DFT results

| crystal | space group | case | theory | remark | result |
|---|---|---|---|---|---|
| CsBeCl₃ | C2/m | - | DFT-PBEsol | - | static dielectric constant κ 5.6 |
| In₄N₂PSb | Amm2 | Sn-on-Sb substitution, 1 in 4 | vdW-DF2 | doubtful: it includes the strain energy of another functional's geometry | substitutional energy 0.10 eV |